When the recoil ejection of H3O from the surface of surface of amorphous HfO2, initially bare, with 10.0 HBr per nm² added (one trajectory at 0 K in a 1.19 nm² cell, H3O (no covalent bonds to the surface, O 1.36 Å under the highest atom) recoiling as a whole along the outward normal with 6.074 eV) is calculated with r2SCAN molecular dynamics (remark: a learned potential made the glass), the perpendicular kinetic energy E⊥ of H3O at 6.65 fs is 5.89 eV, the perpendicular kinetic energy E⊥ of H3O at 13.52 fs is 5.53 eV, the perpendicular kinetic energy E⊥ of H3O at 20.25 fs is 5.23 eV, the perpendicular kinetic energy E⊥ of H3O at 26.98 fs is 4.95 eV, the perpendicular kinetic energy E⊥ of H3O at 34.29 fs is 4.57 eV and the perpendicular kinetic energy E⊥ of H3O at 41.39 fs is 4.14 eV.